ωB97M-V//ωB97X-D3(BJ) run on [GaCl3(NH3)]⁻ (loose complex) → Cl⁻ + GaCl2(NH3) in the gas phase (remark: not checked against measurements) finished: dissociation energy at 0 K = 1.79 eV